Simulation summary

trigonal Ge1 V5 (space group P-3c1) was studied in r2SCAN, where its E_f equals -0.28 eV/atom. Within r2SCAN, tetragonal Ge1 Hf1 Li1 (space group P4/nmm) is found to have an E_f of -0.58 eV/atom. Within r2SCAN+rVV10, monoclinic ordered CuAlTe0.5Se1.5 (space group C2) is found to have an E_f of -0.64 eV/atom. Within r2SCAN+U, trigonal Cr1 O6 Sm1 Te1 (space group P-31c) is found to have an E_f of -2.39 eV/atom.